First-principles data

pristine GaAs (110) facet, surface As atom (bonded to 3 Ga, and to B of the adsorbate; 0.3 Å below the adsorbate-free surface's top heavy atom) beside intact adsorbed BCl3, areal coverage of 0.74 per square nanometer; r2SCAN+rVV10; minimum As–Ga bond length 2.45 Å; length of the longest arsenic–gallium bond 2.47 Å; As(surface)-B(adsorbate) bond distance 2.13 Å